the gas-phase reaction CoCp(CO)2 + SiH(OSiH3)3 → CoH(CO)2 + Si(OSiH3)3(cyclo[CHCHCHCHCH]), second reactant: a molecular model of a hydride; surface modeled: silica by PBE0-D3(BJ)//ωB97X-D3(BJ) (remark: not checked against measurements) → enthalpy of reaction at 298 K 171.1 kJ mol⁻¹
ligand-exchange pathway from RhF6 + In(CH3)3 to Rh(CH3)F5 + In(CH3)2F in the gas phase by r2SCAN-D4//ωB97X-D3(BJ) (remark: not checked against measurements; a species has a lower, rearranged form; a species is a high-lying quartet, not what would really form) → enthalpy of reaction at 298 K -152.8 kJ mol⁻¹
vapor-phase SiF2 insertion into a bond of HfF4 producing Hf(SiF3)F3 by PBE0-D3(BJ)//ωB97X-D3(BJ) (remark: the same calculation in ωB97M-V missed its lab check on transition metals' reaction enthalpies; a species has a lower isomer) → enthalpy of reaction at 298 K -68.8 kJ mol⁻¹
gas-phase ligand exchange Co(tmeda)Cl2 + Al(C2H5)3 → Co(tmeda)(C2H5)Cl + Al(C2H5)2Cl, tmeda: tetramethylethylenediamine by PBE0-D3(BJ)//ωB97X-D3(BJ) (remark: not checked against measurements) → enthalpy of reaction at 298 K 26.3 kJ mol⁻¹
gas-phase silylation Rh(hfac)(CO)2 + SiHCl3 → Rh(SiCl3)(CO)2 + Hhfac, Hhfac: hexafluoroacetylacetone (enol), hfac: hexafluoroacetylacetonate by ωB97M-V//ωB97X-D3(BJ) (remark: not checked against measurements; an atom bridges the metal and another atom in the product) → enthalpy of reaction at 298 K 91.4 kJ mol⁻¹, Gibbs free energy of reaction at 100 °C and 1 bar 79.0 kJ mol⁻¹, Gibbs free energy of reaction at 200 °C and 1 bar 75.9 kJ mol⁻¹, Gibbs free energy of reaction at 300 °C and 1 bar 72.9 kJ mol⁻¹, Gibbs free energy of reaction at 400 °C and 1 bar 69.9 kJ mol⁻¹
ligand-exchange pathway from WH3(O)F + AlH3 to WH4(O) + AlH2F in the gas phase by PBE0-D3(BJ)//ωB97X-D3(BJ) (remark: not checked against measurements) → enthalpy of reaction at 298 K 12.1 kJ mol⁻¹
ligand-exchange pathway from SiH2I2 + Ga(CH3)3 to SiHI2CH3 + GaH(CH3)2 in the gas phase by r2SCAN-D4//ωB97X-D3(BJ) (remark: not checked against measurements) → enthalpy of reaction at 298 K -24.3 kJ mol⁻¹
gas-phase protolysis Nb((CH3)3CN)(N(CH3)2)3 + H2O2 → Nb((CH3)3CN)(N(CH3)2)2(OOH) + HN(CH3)2 by PW6B95-D3(BJ)//ωB97X-D3(BJ) (remark: the same calculation in ωB97M-V missed its lab check on transition metals' reaction enthalpies) → enthalpy of reaction at 298 K -67.6 kJ mol⁻¹
gas-phase reaction Mo(MeCp)(CO)(NO) + Si(CH3)(OSiH3)3 → Mo(Si(OSiH3)3)(MeCp)(CH3)(CO)(NO), second reactant: a molecular model of a methyl; surface modeled: a low-k organosilicate by PBE0-D3(BJ)//ωB97X-D3(BJ) (remark: not checked against measurements; the path may end in a higher isomer of the product) → enthalpy of reaction at 298 K -73.3 kJ mol⁻¹
gas-phase SiH2Cl2 oxidative addition to Rh(Me-amd)(CO)2 (product Rh(Me-amd)(SiH2Cl)Cl(CO)2), Me-amd: N,N'-dimethylacetamidinate by ωB97M-V//ωB97X-D3(BJ) (remark: this method missed its lab check on transition metals' reaction enthalpies; the path may end in a higher isomer of the product) → enthalpy of reaction at 298 K -3.4 kJ mol⁻¹, Gibbs free energy of reaction at 100 °C and 1 bar 64.9 kJ mol⁻¹, Gibbs free energy of reaction at 200 °C and 1 bar 83.7 kJ mol⁻¹, Gibbs free energy of reaction at 300 °C and 1 bar 102.4 kJ mol⁻¹, Gibbs free energy of reaction at 400 °C and 1 bar 121.0 kJ mol⁻¹
vapor-phase SiHCl insertion into a bond of MoO2Br2 producing MoO2(SiHBrCl)Br by PW6B95-D3(BJ)//ωB97X-D3(BJ) (remark: the same calculation in ωB97M-V missed its lab check on transition metals' reaction enthalpies; a species has a lower, rearranged form) → enthalpy of reaction at 298 K -161.3 kJ mol⁻¹